Ir1 Ni2 Sb6 (P-31m), (11-20) slab, 9.9 Å thick layer by MACE-MPA-0 (machine-learned potential) -> E_surf 0.82 J m⁻²